Calculated properties

formula	symmetry	case	theory	remark	result
single gas-phase pair of neutral Ru and Pd atoms	-	zero of energy at infinitely separated atoms, lowest electronic state obtained	scalar-relativistic CCSD(T)	not checked against measurements	interatomic potential energy U(r) at r = 1.6 Å 9.697 eV
Ru	P63/mmc	free-standing 1.07 nm thick (0001) film, 5 atomic layers, with 7.9 Cl atoms/nm² adsorbed in an ordered layer on the top face	RPBE on rescaled r²SCAN geometries	not checked against measurements; the adsorbed atoms are so close that they probably repel and overlap	E_ads per Cl atom (vs. ½ Cl₂, negative = exothermic, ZPE excluded) -1.31 eV
wurtzite GaN with Gd on 8.33% of the cation sites	-	(0001) film at +1% biaxial strain, one quasi-random Ga44Gd4N48 cell, single domain	PBEsol	not checked against measurements	33 component of the piezoelectric stress tensor e 1.19 C m⁻²; 31 component of the piezoelectric stress tensor e -0.40 C m⁻²; 15 component of the piezoelectric stress tensor e -0.24 C m⁻²; effective e31 of a clamped film -0.79 C m⁻²
otherwise adsorbate-free InP(001) in the 2×4 mixed-dimer structure	-	reaction C2H5* → H* + C2H4(g) (β-hydride elimination; the group's β H atom goes to a surface P atom that is bonded to its site) at the two atoms of one dimer (In-C2H5 and bare P), surface supercell of 2.77 nm²	r²SCAN+rVV10	-	r(H-P), bond formed, in the product geometry 1.42 angstrom
hydrogenated a-Si containing 10 atomic percent hydrogen (represented by H₁₂Si₁₀₈)	-	reaction Si-Si + H2O → Si-OH + H-Si of one molecule with one Si-Si bond, at one 2.43 Å bond picked for a low transition state and for a low product, with the attacked Si bonded to 4 Si, and the leaving Si to 4 Si at angles of 62°, 91° and 119° to the bond	r²SCAN+rVV10	a learned potential made the glass; some cells of the glass have a lower form; the highest of 2 saddles	ZPE of the transition state minus that of the free gas and the empty glass 0.04 eV
the aqueous conversion of [Ru(P2O7)(H2O)4]⁻ (octahedral, doublet, ligand bound by 2 phosphoryl O) to [Ru(HP2O7)(OH)(H2O)3]⁻ (octahedral, doublet, ligand bound by 2 phosphoryl O, protonated at phosphoryl O)	-	balanced by liquid water; ligand, in any protonation state: pyrophosphate	ωB97M-V/SMD//B3LYP-D4 with no outer waters	not checked against measurements	standard-state Gibbs free energy change (25 °C) -4.0 kJ mol⁻¹
single gas-phase pair of neutral Co and In atoms	-	zero of energy at infinitely separated atoms, lowest electronic state obtained	scalar-relativistic PBE0	not checked against measurements	interatomic potential energy U(r) at r = 0.7 Å 610.6 eV; interatomic potential energy U(r) at r = 0.8 Å 370.7 eV; interatomic potential energy U(r) at r = 0.9 Å 235.1 eV; interatomic potential energy U(r) at r = 1 Å 151.4 eV; interatomic potential energy U(r) at r = 1.1 Å 97.78 eV; interatomic potential energy U(r) at r = 1.2 Å 63.21 eV
reaction RhH(PF₃)₃* → RhH(PF₃)₂* + PF₃* on Si-terminated MnP-type RhSi(011) (axes b < a < c)	-	-	rev-vdW-DF2	this method puts whole depositions too far uphill	ΔE_rxn (species adsorbed separately) -0.58 eV
a-InGaZnO₄ model prepared by cooling at 270 K/ps	-	In atom (with a share of the trapped electrons; neighbours O at 2.04, 2.05, 2.23, 2.35 and 2.49 Å; nearest metal Ga at 3.00 Å; 2.1 Å from the defect) at an O vacancy (charge 0; the missing O was bonded to 2 In and 2 Zn; nearest metals Zn at 1.7 Å, In at 1.9 Å, In at 2.1 Å, Zn at 2.6 Å and Zn at 3.2 Å)	r2SCAN	a learned potential made the glass	ns(defect) − ns(no defect) within the same atom's sphere 0.05
hydroxylated α-cristobalite SiO₂(101) (single silanols, 4.9 OH/nm²)	-	Cl atom (bonded to Ge; accepting an H bond from O; one of 2 alike) of intact adsorbed GeCl2, at a coverage of 0.61/nm²	r²SCAN on r²SCAN+rVV10 geometries	-	atoms-in-molecules (AIM) charge on Cl in the ground state -0.60 e; Bader charge on core-ionised Cl, counting the hole's positive charge 0.09 e; change in adsorbate Bader electron population from the ground state to the core-hole state (overestimates electron transfer) 0.10
amorphous HfO2 with 6.7 OH per nm²	-	reaction O-H* + HfCp(NMe2)3 → O-Hf(C5H5)(NMe2)2* + HNMe2 (HfCp(NMe2)3 = (cyclopentadienyl)tris(dimethylamido)hafnium) at a full inhibitor layer of butylamine (bound by BuNH2 + OH* → C4H10N* + H2O; 4.2 per nm²), less one molecule per cell,, 1.19 nm² cell	optB88-vdW//r²SCAN+rVV10	not checked against measurements; a surface atom is drawn up, over an unknown barrier; one patch of a glass that a learned potential made; the separated products may be too high	reaction energy from the separated reactants to the separated products -0.34 eV
the gas-phase dissociative ionization e⁻ + ZnMe(OAc) → Zn(OAc)⁺ + CH3 + 2 e⁻	-	-	ωB97M-V//ωB97X-D3(BJ)	not checked against measurements	0 K thermochemical threshold energy 11.12 eV
gas-phase reaction Ni(iPrCp)2 → Ni(iPrCp) + iPrCp	-	-	a collision-limit estimate on ωB97M(2)//PBE0-D3(BJ)	not checked against measurements	log10 of an upper bound on the high-pressure rate constant in s⁻¹ at 200 °C -20.3; log10 of an upper bound on the high-pressure rate constant in s⁻¹ at 300 °C -13.1; log10 of an upper bound on the high-pressure rate constant in s⁻¹ at 400 °C -8.0
AuTe₂I	Pmma	r²SCAN geometry, b < c < a setting	HSE06	without dispersion, so weakly bound layers or chains may lie too far apart; its Fermi surface is small, so slight doping could change this greatly	ballistic conductance per unit area across the (001) plane 0.0141 ×10¹⁵ S/m²; ballistic conductance per unit area across the (100) plane 0.0103 ×10¹⁵ S/m²; ballistic conductance per unit area across the (010) plane 0.0235 ×10¹⁵ S/m²; ballistic conductance per unit area across the (110) plane 0.0229 ×10¹⁵ S/m²; ballistic conductance per unit area across the (101) plane 0.0139 ×10¹⁵ S/m²; ballistic conductance per unit area across the (011) plane 0.0210 ×10¹⁵ S/m²
clean (100) surface of TiN	-	reaction Mo(NtBu)2(NMe2)2 → Mo(NtBu)2(NMe2)* + NMe2* (Mo(NtBu)2(NMe2)2 = bis(tert-butylimido)bis(dimethylamido)molybdenum) at a full inhibitor layer of ethanol (bound by EtOH → C2H5O* + ½ H2; 6.7 per nm²), 1.78 nm² supercell, gas pressure 10 Pa	transition-state theory on r²SCAN+rVV10	not checked against measurements; from a constrained structure, not a true saddle; the final products' energy is unknown; with estimated vibrations	log10 of the site-normalized net reaction rate in s⁻¹ at 150 °C, with competing channels neglected -45.5; log10 of the site-normalized net reaction rate in s⁻¹ at 250 °C, with competing channels neglected -38.2; log10 of the site-normalized net reaction rate in s⁻¹ at 350 °C, with competing channels neglected -33.2
ordered Sc₀.₁₂₅Al₀.₈₇₅N	Cm	ruthenium at the aluminum position, ordered alloy, Wyckoff position 2a, coordinated by 4 N at an average distance of 1.91 Å	DD-RSH-CAM	-	ZPL position for hole capture by a center of charge 0 3.02 eV; relaxation energy for hole capture in charge state 0 0.85 eV; ⟨ħω⟩ (h⁺ capture, initial q = 0) 79 meV; lower limit on the Huang–Rhys factor for hole capture by a center of charge 0 10.8; classical hole capture barrier (q = 0) 1.38 eV; peak photon energy emitted if hole capture by the 0 charge state is radiative 2.17 eV
pristine Ir(111)	-	Mo atom (bonded to O and 4 Cl, and to 2 Ir of the surface) of intact adsorbed MoOCl4, at a coverage of 0.98/nm²	PBEsol ΔSCF on r²SCAN+rVV10 geometries	its lab check passed, but had no case like this; partly dissociated, with a bond stretched by over 18%; its calibration, in a metal, may not carry over; at best metastable, as a reacted form is lower; less sure for a transition metal in a compound	binding energy of the Mo 3d5/2 photoemission line (zero at the Fermi level, calibrated using one measured line) 229.21 eV
β-Si₃N₄(0001) with 6.0 OH/nm² and 6.0 NH/nm²	-	RuO4 adsorbed, supercell area of 1.50 nm²	transition-state theory on optB88-vdW//r²SCAN+rVV10	not checked against measurements; the slab has a lower form	Arrhenius Ea for molecular desorption at 250 °C 0.36 eV; lg(k_des/s⁻¹), molecular desorption, T = 150 °C 11.1; lg(k_des/s⁻¹), molecular desorption, T = 250 °C 11.9; lg(k_des/s⁻¹), molecular desorption, T = 350 °C 12.5; lg(k_des/s⁻¹), molecular desorption, T = 450 °C 12.8
pristine Cu(111)	-	surface Cu atom (bonded to 9 Cu, and to O of the adsorbate; 0.1 Å above the adsorbate-free surface's top heavy atom; one of 4 alike) beside intact adsorbed O2, at a coverage of 1.14/nm²	r²SCAN ΔSCF on r²SCAN+rVV10 geometries	-	binding energy of the Cu 2p3/2 photoemission line (zero at the Fermi level, calibrated using one measured line) 932.34 eV; ΔBE(Cu 2p3/2) vs. the substrate peak -0.46 eV; initial-state contribution to the Cu 2p3/2 core-level shift relative to the substrate peak -0.46 eV; final-state contribution to the Cu 2p3/2 core-level shift relative to the substrate peak 0.00 eV
bare Mo(110)	-	reaction MoCl5 → MoCl4* + Cl* at a full inhibitor layer of pentanenitrile (bound by BuCN → C5H8N* + ½ H2; 2.6 per nm²), less one molecule per cell,, 1.54 nm² cell, gas at 10 Pa	transition-state theory on rev-vdW-DF2//r²SCAN+rVV10	not checked against measurements; with estimated vibrations	Arrhenius activation energy for reaction from the adsorbed state (400 °C) 0.24 eV; log10 of the forward rate constant from the adsorbed state (s⁻¹) at 400 °C 11.4; log10 of the backward rate constant (s⁻¹) at 400 °C 10.4; log10(r_fwd / s⁻¹) per site at 400 °C, reverse reaction neglected 4.1
a-Al₂O₃ slab with 7.2 surface OH per nm²	-	reaction O-H* + MoO2Cl2 → O-MoO2Cl* + HCl at a full inhibitor layer of iodoethane (bound by EtI + H* → C2H5* + HI; 4.5 per nm²), 1.11 nm² supercell, gas pressure 10 Pa	transition-state theory on rev-vdW-DF2//r²SCAN+rVV10	not checked against measurements; a higher saddle may lie on the way; an unconfirmed saddle; one patch of a glass that a learned potential made; the separated products may be too high; the slab has a lower form; with estimated vibrations	log10 of the site-normalized net reaction rate in s⁻¹ at 250 °C, with competing channels neglected 1.9; log10 of the site-normalized net reaction rate in s⁻¹ at 400 °C, with competing channels neglected 1.3; log10 of the site-normalized net reaction rate in s⁻¹ at 550 °C, with competing channels neglected 0.9
single gas-phase pair of neutral O and Lu atoms	-	lowest state identified, atoms colliding head-on, vs. initial relative kinetic energy	scalar-relativistic CCSD(T)	not checked against measurements	minimum internuclear distance at a collision energy of 1 eV 1.350 angstrom; minimum internuclear distance at a collision energy of 3 eV 1.312 angstrom; minimum internuclear distance at a collision energy of 10 eV 1.215 angstrom; minimum internuclear distance at a collision energy of 30 eV 1.060 angstrom; minimum internuclear distance at a collision energy of 100 eV 0.856 angstrom; minimum internuclear distance at a collision energy of 300 eV 0.669 angstrom
amorphous In-Ga-Zn oxide (In:Ga:Zn = 3:1:2)	-	O atom (bonded to 2 In and 2 Zn; 2.94 Å from the defect) at interstitial H (charge -1; as H on metal; nearest metals In at 1.7 Å, Zn at 2.4 Å, Zn at 2.4 Å, Zn at 2.5 Å and In at 2.8 Å)	HSE06 on r²SCAN geometries	such values missed their lab check; a learned potential made the glass; usually not the lowest form at this charge	NQCC C_Q for ¹⁷O 1.53 MHz
NiSi	Pnma	aluminum at the silicon position, element-rich limits at μi = μi(pure element) or where a vacancy formation energy reaches zero, other compounds neglected	optB86b-vdW on r²SCAN geometries	not checked against measurements	Al impurity formation energy in the Ni-rich limit, referenced to bulk Al -1.16 eV; Al impurity formation energy in the Si-rich limit, referenced to bulk Al -0.18 eV